According to DFT (r2SCAN), Ir self-diffusion along the Σ5 (001) twist grain boundary in fcc Ir (remark: this method missed its lab check; may depend on the cell's width) has an E<sub>m</sub>(Ir_i) along [310], self-interstitial of 0.87 eV and an E<sub>m</sub>(Ir_i) along [-130], self-interstitial of 0.87 eV.